bare (0001)-oriented cobalt surface, surface Co atom (bonded to 9 Co, and to Cl of the adsorbate; 0.1 Å above the adsorbate-free surface's top heavy atom; one of 4 alike) beside intact adsorbed ZrCl4, 1.19 nm⁻² coverage; PBEsol ΔSCF on r²SCAN+rVV10 geometries (remark: its lab check passed, but had no case like this; about the mean of a spin-split line); EB(Co 2p3/2) − EB(substrate Co 2p3/2): -0.21 eV